Calculated properties

We ran GGA-PBEsol on Cd substituting for Au in Sr2AuGa4Ge3 (space group P-4m2) (1 in 4) and found that its electronic density of states near the Fermi level (within about 0.4 eV) is 0.314 states/eV per atom.
We ran OFR2 on a neutral H interstitial in La4Ag2O (space group I4/mmm) (35-atom cell) and found that its electronic density of states near the Fermi level (within about 0.4 eV) is 0.860 states/eV per atom.
We ran GGA-PBEsol on germanium incorporated on the gallium sublattice (GeGa) (14-fold site) in MnCo₄Ga₃ (space group R-3m) (1 out of 12) and found that its electronic density of states near the Fermi level (within about 0.4 eV) is 0.615 states/eV per atom, its total spin moment per cell is 18.99 Bohr magnetons and its largest local magnetic moment (spin contribution) is 2.957 Bohr magnetons.
When gallium incorporated on the aluminum sublattice (GaAl) in NbAuAl (space group P-6m2) (1 out of 12) is calculated with HSE06, the electronic density of states near the Fermi level (within about 0.4 eV) is 0.445 states/eV per atom.
When Ba2Pt3AuGa4 (space group P-4m2) is calculated with r2SCAN+SOC, the electronic density of states near the Fermi level (within about 0.4 eV) is 0.515 states/eV per atom.
We ran r2SCAN+SOC on a neutral vacancy on the silicon sublattice (VSi) in Hf₃Cu₄Si₂ (space group P-62m) (simulation box of 27 atoms) and found that its electronic density of states near the Fermi level (within about 0.4 eV) is 0.439 states/eV per atom.
We ran r²SCAN on titanium incorporated on the calcium sublattice (TiCa) (next to 12 Al and 4 Ca) in Ca₃YAl₈ (space group P3m1) (1 out of 9) and found that its electronic density of states near the Fermi level (within about 0.4 eV) is 0.506 states/eV per atom.
When neutral boron in an interstitial position (Bᵢ) in LaMnSiN (space group P4/nmm) (simulation box of 32 atoms) is calculated with WC, the electronic density of states near the Fermi level (within about 0.4 eV) is 0.461 states/eV per atom, the spin polarisation in the vicinity of the Fermi level is 3.37 %, the total spin moment per cell is 12.89 Bohr magnetons and the largest local magnetic moment (spin contribution) is 1.869 Bohr magnetons.
When germanium incorporated on the carbon sublattice (GeC) in antiperovskite Ni₃ZnC (1 out of 8) is calculated with r²SCAN, the electronic density of states near the Fermi level (within about 0.4 eV) is 0.484 states/eV per atom.
When a neutral vacancy on the scandium sublattice (VSc) in ScAu₄Zn₂Al (space group R-3m) (simulation box of 32 atoms) is calculated with AM05, the electronic density of states near the Fermi level (within about 0.4 eV) is 0.354 states/eV per atom.
When vanadium incorporated on the zirconium sublattice in Zr₂FePd₉ (space group P4/mmm) (1 out of 4) is calculated with OFR2, the electronic density of states near the Fermi level (within about 0.4 eV) is 0.571 states/eV per atom, the spin polarisation in the vicinity of the Fermi level is -3.73 %, the total spin moment per cell is 9.906 Bohr magnetons and the largest local magnetic moment (spin contribution) is 3.421 Bohr magnetons.
We ran HSE06 on a neutral vacancy on the tungsten sublattice (VW) in WMo₅N₃ (space group P3m1) (simulation box of 36 atoms) and found that its electronic density of states near the Fermi level (within about 0.4 eV) is 0.405 states/eV per atom.
When a neutral Ge vacancy in LaZnRhGe2 (space group I-4m2) (25-atom cell) is calculated with GGA-PBEsol, the electronic density of states near the Fermi level (within about 0.4 eV) is 0.570 states/eV per atom.
When lead incorporated on the magnesium sublattice (PbMg) (4-fold site) in Mg₉Si₅ (space group P6₃/m) (1 out of 18) is calculated with GGA-PBEsol, the electronic density of states near the Fermi level (within about 0.4 eV) is 0.200 states/eV per atom.
When SrAg₃Ga₄ (space group P4/mmm) is calculated with GGA-PBEsol, the electronic density of states near the Fermi level (within about 0.4 eV) is 0.401 states/eV per atom.
We ran r2SCAN+SOC on Cd substituting for Ag in La2RuAgC (space group P4/mmm) (1 in 6) and found that its electronic density of states near the Fermi level (within about 0.4 eV) is 0.493 states/eV per atom.
We ran r²SCAN on yttrium incorporated on the lanthanum sublattice (YLa) (9-fold site) in La₂Pt₂Ge₃ (space group P2₁/m) (1 out of 8) and found that its electronic density of states near the Fermi level (within about 0.4 eV) is 0.389 states/eV per atom.
When manganese incorporated on the nickel sublattice (MnNi) (next to 6 Ni and 6 Pt) in NiPt (space group Pmc2₁) (1 out of 12) is calculated with r²SCAN, the electronic density of states near the Fermi level (within about 0.4 eV) is 0.961 states/eV per atom, the spin polarisation in the vicinity of the Fermi level is -45.62 %, the total spin moment per cell is 17.59 Bohr magnetons and the largest local magnetic moment (spin contribution) is 3.874 Bohr magnetons.
We ran HSE03 on TaNbWCo₉ (space group C2) and found that its electronic density of states near the Fermi level (within about 0.4 eV) is 0.527 states/eV per atom.
When zirconium incorporated on the hafnium sublattice (ZrHf) (site 1 of 2) in CaHf₃Pd₁₂ (space group P4/mmm) (1 out of 6) is calculated with GGA-PBEsol, the electronic density of states near the Fermi level (within about 0.4 eV) is 0.325 states/eV per atom.
We ran BLYP on NbNiCuAl (space group I-4m2) and found that its electronic density of states near the Fermi level (within about 0.4 eV) is 0.592 states/eV per atom.
We ran mBEEF on CuIn₂Te₄ (space group P-42m) and found that its electronic density of states near the Fermi level (within about 0.4 eV) is 0.622 states/eV per atom.
We ran GGA-PBEsol on neutral aluminum on the platinum site (AlPt) in Y₄PtAl₃ (space group Pmm2) (simulation box of 32 atoms) and found that its electronic density of states near the Fermi level (within about 0.4 eV) is 0.879 states/eV per atom.
When neutral selenium on the tellurium site (SeTe) in HfTiSe₂Te₂ (space group P-3m1) (simulation box of 54 atoms) is calculated with r²SCAN, the electronic density of states near the Fermi level (within about 0.4 eV) is 0.437 states/eV per atom.
We ran HSE06 on Ca₂BiAs (space group P4/mmm) and found that its electronic density of states near the Fermi level (within about 0.4 eV) is 0.342 states/eV per atom.
When Mg substituting for Zn in BaLaZn2Si2 (space group P-3m1) (1 in 8) is calculated with vdW-DF2, the electronic density of states near the Fermi level (within about 0.4 eV) is 0.533 states/eV per atom.
When a neutral vacancy on the silicon sublattice (VSi) (next to 1 Ni, 3 Si and 3 Ti) in TiNi₂Si₆ (space group P-3m1) (simulation box of 36 atoms) is calculated with GGA-PBEsol, the electronic density of states near the Fermi level (within about 0.4 eV) is 0.340 states/eV per atom.
When a neutral Ta vacancy in NaSrTa2O6 (space group Cmmm) (30-atom cell) is calculated with r²SCAN, the electronic density of states near the Fermi level (within about 0.4 eV) is 0.603 states/eV per atom.
We ran rVV10 on chlorine incorporated on the selenium sublattice (ClSe) (site 4 of 6) in HfZr₃Se₆Te₂ (space group Cm) (1 out of 24) and found that its electronic density of states near the Fermi level (within about 0.4 eV) is 0.273 states/eV per atom.
When a neutral Pt vacancy in YPt2Cu (space group P4/mmm) (32-atom cell) is calculated with r²SCAN (remark: doubtful), the electronic density of states near the Fermi level (within about 0.4 eV) is 0.212 states/eV per atom.
When NiAl2O4 (space group I41/amd) is calculated with r²SCAN, the electronic density of states near the Fermi level (within about 0.4 eV) is 0.433 states/eV per atom, the spin polarisation in the vicinity of the Fermi level is -100 % and the largest local magnetic moment (spin contribution) is 1.644 Bohr magnetons.
When a neutral Cu-on-In antisite in Heusler TiCu2In (space group Fm-3m) (32-atom cell) is calculated with MS1, the electronic density of states near the Fermi level (within about 0.4 eV) is 0.423 states/eV per atom.